| Formula | Symmetry | Case | Method | Result |
|---|---|---|---|---|
| K3 O1 Rb1 | P6_3/mmc | - | PBEsol | volume per atom 52.3 Å³/atom |
| Al9Sb7Te3 | Cm | (319) surface | r2SCAN+rVV10 | specific surface energy 0.65 J m⁻² |